DFT results

Within transition-state theory on r²SCAN+rVV10, the reaction Ge-O + CH3OH → Ge-OCH3 + H-O of one molecule with one Ge-O bond in non-crystalline GeO₂ (for one 1.77 Å Ge–O bond chosen for its low-energy transition state, attacked Ge coordinated by 4 O, leaving O by 2 Ge, Ge–O–Ge angle 124°) (remark: not checked against measurements; a learned potential made the glass; other bonds change too; no tunnelling or back reaction) is found to have a log10 of the rate per bond in s⁻¹ (in equilibrium with the gas at 1 bar, 400 °C) of 6.2 and a log10 of the rate per bond in s⁻¹ (in equilibrium with the gas at 1 bar, 900 °C) of 5.5.
The reaction W-O + H2O → W-OH + H-O of one molecule with one W-O bond in amorphous WO3 (at one 1.83 Å bond picked as typical, with the attacked W bonded to 6 O, and the leaving O to 2 W at an angle of 112° to the bond) was studied in transition-state theory on r²SCAN+rVV10 (remark: not checked against measurements; a learned potential made the glass; other bonds change too; its cells are open ones, with large voids; may be several orders of magnitude too high; the search is unsure in glasses with a metal; the attacked bond doesn't fully break; no tunnelling or back reaction), where its log10 of the rate per bond in s⁻¹ (in equilibrium with the gas at 1 bar, 25 °C) equals -13.8.
Within transition-state theory on r²SCAN+rVV10, the reaction Zn-O + H2O → Zn-OH + H-O of one molecule with one Zn-O bond in non-crystalline ZnSnO₃ (at one 1.98 Å bond picked for a low product, with the attacked Zn bonded to 5 O, and the leaving O to 2 Zn and 2 Sn at angles of 94°, 102° and 108° to the bond) (remark: not checked against measurements; a learned potential made the glass; other bonds change too; may be several orders of magnitude too high; the search is unsure in glasses with a metal; the attacked bond doesn't fully break; no tunnelling or back reaction) is found to have a log10 of the rate per bond in s⁻¹ (in equilibrium with the gas at 1 bar, 25 °C) of -12.3.
The reaction Ti-O + CH3OH → Ti-OCH3 + H-O of one molecule with one Ti-O bond in non-crystalline TiO₂ (attack at the Ti of one TiO6 unit, 1.96 Å bond taken as typical, leaving O shared by 3 Ti at 99° and 102° to this bond) was studied in transition-state theory on r²SCAN+rVV10 (remark: not checked against measurements; a learned potential made the glass; other bonds change too; may be several orders of magnitude too high; the search is unsure in glasses with a metal; rough, as the saddle's unstable mode wasn't resolved; the attacked bond doesn't fully break; no tunnelling or back reaction), where its log10 of the rate per bond in s⁻¹ (in equilibrium with the gas at 1 bar, 25 °C) equals -62.1.